compound & symmetry & system & theory & remark & specific surface energy [J m⁻²] \\
\hline
W4VNb5(101) slab & No. 123 & film 9.4 angstroms in thickness & r²SCAN+rVV10 & - & 3.6 \\
SnHgS2 & P-1 & (100) surface, 11.2 Å film & DFT-PBEsol & - & 0.3 \\
PtTa2(001) slab & No. 139 & film 12.7 angstroms in thickness & EAM (force field) & - & 2.3 \\
Co7Fe(11-20) slab & No. 187 & film 3.7 angstroms in thickness & DFT-PBEsol & - & 2.9 \\
In2AuPd8(001) slab & No. 71 & film 18.0 angstroms in thickness & r²SCAN+SOC & doubtful: it includes the strain energy of another functional's geometry & 1.5 \\
Ga4BP4Sb & R3m & (11-20) surface, 5.7 Å film & DFT (r2SCAN) & - & 0.5 \\
V3CaO8(110) slab & No. 12 & film 4.7 angstroms in thickness & hybrid DFT (HSE06) & doubtful: it includes the strain energy of another functional's geometry & 0.4 \\
Pb3MgS2Se2(11-20) slab & No. 160 & film 4.1 angstroms in thickness & PET-MAD-S 1.6 (machine-learned potential) & - & 0.2 \\
Hf3Co2Ge4(010) slab & No. 12 & film 7.9 angstroms in thickness & hybrid DFT (HSE06) & doubtful: it includes the strain energy of another functional's geometry & 1.2 \\
Ni4Co2Zr(101) slab & No. 139 & film 11.0 angstroms in thickness & AM05 & doubtful: it includes the strain energy of another functional's geometry & 2.9 \\
W4TaTi(100) slab & No. 65 & film 8.9 angstroms in thickness & DFT-PBEsol & - & 3.1 \\
CsCaBr3 & Cmcm & (100) surface, 8.6 Å film & DFT-PBEsol & - & 0.3 \\